{"formula": "orthorhombic TiAg₂Au", "sg": "Fmmm", "xc": "HSE06", "remark": "doubtful: the cell and its end members may not have kept one structure", "energy of mixing from TiAu3 and TiAg3 in the I4/mmm structure [meV/atom]": -79.22}